Simulation summary

Compound, System, Functional, Remark, "Core-level Pt 4f7/2 binding energy (from the vacuum level of the adsorbate-free surface, calibrated to one measured line) [eV]"
a-InGaZnO4 (6.9 OH/nm²), "Pt atom (bonded to 4 C, and to 2 O of the surface) of intact adsorbed Pt(MeCp)Me3, θ = 0.86 nm⁻²", HSE06 ΔSCF on r2SCAN+rVV10 geometries, "its lab check passed, but had no case like this; one small patch, and a learned potential made the glass; the surface is metastable, as it has a lower form; partly dissociated, with a bond stretched by over 18%; its calibration, in a metal, may not carry over; a bond of the surface opens; less sure for a transition metal in a compound", 78.39